compound; space group; theory; result; measured
CuTaS3; Pnma; DFT-r2SCAN; formation energy -0.92 eV/atom; -
CaCu6Ge2; R-3m, #166; DFT-r2SCAN; "density 6.71 g/cm³; energy above competing phases 128 meV/atom; cohesive energy 3.79 eV/atom; states at Fermi level 0.40 per eV per atom"; -
MgBe2Se3; Cc; r2SCAN+rVV10; "shear modulus 35 GPa; Young's modulus 91 GPa"; -
ZrTe5; Cmcm; optB86b-vdW; "density 6.03 g/cm³; energy above competing phases -6 meV/atom; states at Fermi level 0.06 per eV per atom"; density 6.079 g/cm³ (298 K, pycnometry)